At the PBE+D3(BJ) level, neutral Se on the In site (Se(In)) (site 3 of 4) in In4TeSe2S in P3m1, no. 156 (simulation box of 32 atoms) shows a mean outward displacement of first-shell atoms from the defect site of 0.219 Å and a largest displacement of a host atom of 1.552 Å.